At the DFT (PBEsol) level, MgS3Zn2 in I-4m2, #119 shows a lowest q = 0 optical phonon frequency ν_opt (minus sign if imaginary) of 84.67 cm-1, an isotropic average of the lattice thermal conductivity tensor at 300 K of 15.91 W/m·K, an in-plane (⊥ c) lattice thermal conductivity at 300 K of 17.66 W/m·K and an orientation-averaged phonon thermal conductivity at 300 K for isotopically pure material of 16.52 W/m·K. At the DFT (PBEsol) level, Cl4KRb3 in Pm-3m, #221 shows a ΔEf of -1.97 eV/atom. According to DFT (PBEsol), AlB2-type B2Nb in P6/mmm, #191 (+1% biaxial strain in the (11-20) plane) (remark: without LO-TO splitting) has a highest phonon wavenumber at q = 0 (without LO–TO splitting) of 810 cm-1. According to DFT (PBEsol), 3C-SiC in F-43m (-0.5% biaxial strain in the (001) plane) has an effective mass of electrons of 0.29 m_e. Experimentally, unstrained SiC (3C, F-43m) has an electron mass of 0.32 m_e (conductivity). At the r2SCAN meta-GGA level, CaGaSiH in P3m1 shows a computed VBM–CBM gap of 0.50 eV. At the DFT (PBEsol) level, AlCNZr in R3m, #160 (remark: without LO-TO splitting) shows a highest phonon wavenumber at q = 0 (without LO–TO splitting) of 677 cm-1. At the PET-OMAD-S (machine-learned potential) level, PbS3Ti in P4mm, #99 shows a volume of 22.4 Å³/atom. According to DFT (PBEsol), AlB2-type B2Y has a near-Fermi-level density of states (DOS, window half-width ≈ 0.2 eV) of 0.332 states/eV per atom, an avg. Fermi velocity vF of 5.992 10⁵ m/s, an isotropically averaged Drude plasma energy of 5.289 eV, a ħω_p,ab of 5.519 eV, an intraband plasma frequency ωp (E ∥ c) of 4.798 eV and an orientation-averaged ρλ product of 11.15 10⁻¹⁶ Ω m².